Computed values

Task: estimate the r²SCAN result for Zn2HgP6F6 (space group C2/m).
Answer: effective mass of electrons 0.34 m₀